First-principles data

r²SCAN molecular dynamics run on slab of Si0.5Ge0.5(100)-(2×1) with one Cl at each end of every surface dimer, one impact of a neutral 25 eV Ar atom, polar angle 0°, aim 0.1 Å from highest Si, trajectory clearing Cl at 1.9 Å above the top by 0.64 Å and Si at the top by 0.10 Å, T_slab = 0 K, depth origin at the host's highest atom, positive downward (remark: one trajectory, not a mean) finished: kinetic energy of the substrate at t = 1.2 fs = 0.00 eV, kinetic energy of the substrate at t = 7.1 fs = 0.00 eV, kinetic energy of the substrate at t = 13 fs = 0.01 eV, kinetic energy of the substrate at t = 19.3 fs = 0.55 eV, kinetic energy of the substrate at t = 25.6 fs = 5.86 eV, kinetic energy of the substrate at t = 29.6 fs = 11.44 eV